At the RPBE//r2SCAN+rVV10 level, the reaction Hf(dmae)* + 3 F* → Hf vacancy + HfF3(dmae)(g) (dmae = 2-dimethylaminoethoxide) at a top Hf atom (originally bonded to 6 F; already out on the surface, 6.3 Å from its lattice site) on fluorinated monoclinic HfO2(-111) surface at a F coverage of 18.3 nm⁻² (1.31 nm² cell of a rebuilt version of the surface) (remark: not checked against measurements; the surface has many rebuilt forms, and lower ones may exist; the surface is metastable, as it has a lower form) shows an E_des of the etch product of -0.30 eV.